compound  space group  case  functional  remark  result
OH adsorbed on hydroxylated monoclinic ZrO2(-111), with 4.5 bridging OH per nm²  -  coverage 0.75 per nm², intact  r2SCAN+rVV10  -  total Bader charge summed over the adsorbate atoms, net of nuclear charge -0.49 e; shift in the local vacuum level above the surface upon adsorption -0.06 eV; size of the Hirshfeld-partitioned spin moment on the adsorbed species 0.34 Bohr magnetons
CH$_{3}$CCHC(CH$_{3}$)O* → CH$_{3}$CCHC(CH$_{2}$)O* + H* on Mo(110)  -  -  rev-vdW-DF2  -  C–H distance in the transition state, breaking bond 1.47 angstrom; magnitude of the TS imaginary frequency with the slab atoms held fixed 933 cm-1; net charge on the adsorbate at the saddle point (Bader partitioning) -1.66 e; zero-point vibrational energy correction to the forward reaction barrier -0.12 eV
AlMe2Cl adsorbed on hydroxylated monoclinic HfO2(-111), with 2.3 terminal OH and 2.3 bridging OH per nm²  -  coverage 0.76 per nm², intact  r2SCAN+rVV10  not checked against measurements  adsorption energy relative to ½ [AlMe2Cl]2 -1.73 eV
a-InGaZnO$_{4}$ with OH coverage of 6.9 nm⁻²  -  Si atom (bonded to 2 N and 2 C) of intact adsorbed SiMe2(NMe2)2, coverage 0.86 per nm²  PBEsol ΔSCF on r2SCAN+rVV10 geometries  not checked against measurements; one small patch, and a learned potential made the glass; the surface is metastable, as it has a lower form; a bond of the surface opens  Si 2p3/2 core-level shift relative to Si bonded to 2 N and 2 C in gas-phase SiMe2(NMe2)2 0.09 eV
an N dangling bond (backed by three Ga) near the interface of Si3N4 on the polar faces of Al0.25Ga0.75N  -  0.9 Å into the Al0.25Ga0.75N from interface 2, the N face, (000-1), of Al0.25Ga0.75N against Si3N4, total charge 0, reaction: N• + H2 → N-H + H  r2SCAN+rVV10  one path at one site in one model; the released atom ends up bonded, not free; the start is hardly a minimum; not checked against measurements  formation energy of the initial state from the neutral dangling bond and gas-phase H$_{2}$ 0.67 eV
fcc Cu(111) / one sheet of h-BN / fcc Cu(111) junction  -  listed from the bottom up, strained by up to 0.3%, close-packed rows parallel, the two leads twinned, taking the sheet's zigzag rows  r2SCAN+rVV10  an idealized interface  interlayer spacing (between the lower Cu and the h-BN) 3.01 Å; shortest Cu-B distance (between the lower Cu and the h-BN) 3.34 Å; shortest Cu-N distance (between the lower Cu and the h-BN) 3.01 Å
bare germanium (001) wafer surface, 2×1 reconstructed  -  reaction GeH4(g) → GeH3* + H* (dissociative adsorption; GeH3 goes to the P atom and H to the Ge atom) at the two atoms of one dimer (bare Ge and bare P), 2.56 nm² cell  HSE06-D3(BJ)//r2SCAN+rVV10  not checked against measurements; its electronic state is in doubt  E$_{ads}$ of the unreacted molecule (negative = bound) -0.42 eV; E$_{rxn}$ (product vs. separated reactants) -1.50 eV
gas-phase reaction SiF3(NHtBu) → SiF3(NH2) + Me2C=CH2  -  -  ωB97M-V//PBE0-D3(BJ)  not checked against measurements  heat of reaction at 298 K (ΔH, negative if exothermic) 66.3 kJ/mol; G(products) − G(reactants) at 298 K and 1 bar 11 kJ/mol; G(products) − G(reactants) at 500 K and 1 bar -28 kJ/mol; G(products) − G(reactants) at 700 K and 1 bar -67 kJ/mol
amorphous Si3N4 with 4.3 NH2 and 4.3 NH per nm²  -  surface N atom (bonded to 3 Si, and to Hf of the adsorbate; 1.4 Å below the adsorbate-free surface's top heavy atom) beside reacted HfI4 (split into HfI3 (on N) and I (on Si)), coverage 0.86 per nm²  r2SCAN ΔSCF on r2SCAN+rVV10 geometries  its lab check passed, but had no case like this; one small patch, and a learned potential made the glass; the surface is metastable, as it has a lower form; other products may be lower  N 1s core-level binding energy (CLBE, from the surface's pre-adsorption vacuum level, aligned to one measured peak) 401.92 eV; N 1s binding energy shift relative to the substrate peak 0.90 eV; N 1s CLS in the initial-state approximation, relative to the substrate peak 1.35 eV; N 1s core-level shift from the substrate line (final-state part only) -0.45 eV
aqueous conversion of [CdCl(OH)(H2O)3] (distorted trigonal bipyramidal, singlet) to [CdCl(OH)(H2O)2] (tetrahedral, singlet)  -  balanced by liquid water  r2SCAN-D4/SMD//B3LYP-D4 with no outer waters  not checked against measurements  Gibbs energy change under standard-state conditions at 25 °C 0.1 kJ/mol
AlN(0001) with every outermost Al singly capped (NH$_{2}$:NH$_{3}$ = 3:1), following NH$_{2}$ → Cl ligand exchange at 9.0 nm⁻²  -  1.00 nm² cell  rev-vdW-DF2//r2SCAN+rVV10  the polar slab has an unscreened field  E$_{vac}$(modified) − E$_{vac}$(unmodified), each relative to the potential deep in the slab 2.08 eV
Si segregated at the Σ7 (21-30)[0001] symmetric tilt grain boundary in hcp Ru  -  one solute atom per 0.61 nm²  RPBE  the same calculation in r2SCAN missed its lab check  impurity segregation energy from substitutional solution in bulk ruthenium, energetically most favourable site (negative if bound) -1.31 eV
Ga-doped rocksalt Al$_{0.75}$Sc$_{0.25}$N with 50% of the cation sites substituted  -  stress-free, one quasi-random Ga24Sc12Al12N48 cell  r²SCAN  the same calculation in HSE06 missed its lab check  computed bandgap (counting any defect levels) 2.56 eV
coherently strained AlAs on GaAs(001)  -  Al atom (bonded to 4 As at 2.46 Å; 6.4 Å into the AlAs from the interface) in a stack  r2SCAN ΔSCF on HSE06 geometries  atoms' shifts narrowly missed their lab check; one small model of the interface; the frozen core made Al's shifts 12% off in test molecules  Al 2p binding energy shift relative to the average inside the AlAs layer 0.00 eV
the gas-phase reaction In(vinyl)3 → InH(vinyl)2 + C2H2  -  -  PBE0-D3(BJ)  not checked against measurements  heat of reaction at 298 K (ΔH, negative if exothermic) 173.8 kJ/mol; entropy of reaction, ΔS$_{rxn}$ (T = 298 K, P = 1 bar) 142 J/(mol K)
Si DB with N_2O backbonding near the Si$_{2}$N$_{2}$O/Si(001) interface  -  3.4 Å into the amorphous Si2N2O from interface 2, total charge 0, reaction: Si-H + H′2 → Si-H′ + HH′  r²SCAN  one path at one site in one model; only H's modes are counted; not checked against measurements  zero-point vibrational energy (ZPVE) correction to the forward barrier height, with H 0.033 eV; change in forward barrier height due to zero-point energy, deuterated 0.023 eV; ZPE correction to the reverse activation energy (H) 0.034 eV; ΔZPE of the reverse barrier with deuterium 0.024 eV; zero-point energy contribution to ΔE of reaction, with hydrogen -0.002 eV; difference in zero-point energy between products and reactants, with deuterium -0.001 eV
H$_{3}$PO$_{4}$-mediated Si–O bond hydrolysis in SiF$_{3}$–OSi(OH)$_{2}$F (SiO$_{2}$ cluster model) in water  -  3 further explicit waters, etchant at 1 mol/L, associative path  r2SCAN-D4/SMD//B3LYP-D4  this method missed its lab check; no saddle was found, so a constrained structure stands in for it  Gibbs energy of activation Δ‡G for TS1 measured from the isolated reactants (formation of the Si-O bond, 25 °C) 27.7 kJ/mol
Mg1 O1  No. 225  H at an interstitial site (H$_\text{i}$), charge -1, atom: Mg with 1 H at 1.76 Å and 6 O at 2.14 to 2.25 Å, 1.8 Å from the defect  PBEsol ΔSCF on r2SCAN geometries  such values missed their lab check, which had only other elements; the frozen core may make Mg's shifts 10 to 20% too large  Mg 2p core-level shift relative to the perfect crystal -0.43 eV
otherwise H-covered diamond(001)-2×1  -  reaction CH3* → CH2* + H* (decomposition of an adsorbed fragment; the group's H moves to a surface C atom that is bonded to its site) at the two atoms of one dimer (C-CH3 and bare C), 1.01 nm² cell  transition-state theory on r2SCAN+rVV10  this method missed its lab check on barriers  common logarithm of the reaction rate constant over the barrier (s⁻¹) at T = 700 °C 5.1; common logarithm of the reaction rate constant over the barrier (s⁻¹) at T = 900 °C 6.4; common logarithm of the reaction rate constant over the barrier (s⁻¹) at T = 1100 °C 7.3
wurtzite Al$_{0.67}$Sc$_{0.33}$N(0001) thin-film capacitor with its top and bottom Al(111) electrodes shorted together  -  8 cation planes thick, ordered alloy with zigzag chains of the rarer cation, fcc Al strained to fit the film, abrupt single-domain model, with 1/3 N removed and 1/3 O added for each outermost cation at its top interface, at the top electrode  r2SCAN+rVV10  this method missed its lab check; an electrode reconstructed; includes any change in the interface's bonding  electron barrier with polarization pointing away from the electrode minus that with it pointing toward the electrode 0.42 eV; ferroelectric modulation of the electron barrier height after scaling to a thick film (polarisation away from minus towards the electrode) 0.42 eV; effective screening length of the metal–ferroelectric interface 0.017 angstrom
dangling bond of Si3≡Si• type near the Si(001)/HfO$_{2}$ interface  -  0.7 Å into the Si from interface 2, the lower (001) face of Si against HfO2, total charge 0, reaction: Si• + NH3 → Si-NH2 + H  LC-ωPBE  one path at one site in one model; the released atom ends up bonded, not free; not checked against measurements  formation energy of the initial state from the neutral dangling bond and gas-phase NH$_{3}$ -0.61 eV; energy of the final state with respect to the neutral dangling bond plus free NH$_{3}$ -0.67 eV
non-crystalline Ta$_{3}$N$_{5}$  -  reaction Ta-N + H2O → Ta-OH + H-N of one molecule with one Ta-N bond, at one 1.93 Å bond picked for a low transition state and for a low product, with the attacked Ta bonded to 6 N, and the leaving N to 2 Ta at an angle of 145° to the bond  r2SCAN+rVV10  a learned potential made the glass; other bonds change too  change in zero-point energy on forming the prereaction complex from the gas-phase molecule and the empty glass 0.09 eV
amorphous SiO$_{2}$ with 4.1×10¹⁴ OH/cm²  -  reaction O-H* + IiPr → O* and (IiPr·H)* (IiPr = 1,3-diisopropylimidazol-2-ylidene), 1.45 nm² cell, gas at 10 Pa  transition-state theory on r2SCAN+rVV10  this method missed its lab check on sticking probabilities; no saddle was found; one patch of a glass that a learned potential made; the reference surface relaxed to a lower form; the slab has a lower form  log10(forward TOF / s⁻¹) at 250 °C, without the back reaction 4.3
acetic acid adsorbed on bare Ti(0001)  -  coverage 0.84 per nm², intact  r2SCAN+rVV10  the slab's magnetism is unchecked; the slab's magnetism is probably much exaggerated; at best metastable, as a reacted form is lower in r2SCAN+rVV10  distortion energy of the surface on adsorption 0.19 eV; deformation energy of the adsorbate 3.92 eV; interaction term of the adsorption energy, with adsorbate and surface in their deformed geometries -6.86 eV; change in nonlocal dispersion energy on adsorption -0.34 eV